Computed values

Experiment gives La2NiMnO6 (double perovskite) a Curie temperature of 275 K.
Task: estimate the UppASD result for La2NiMnO6 (space group Fm-3m).
Answer: T_C (spin Monte Carlo) 494 K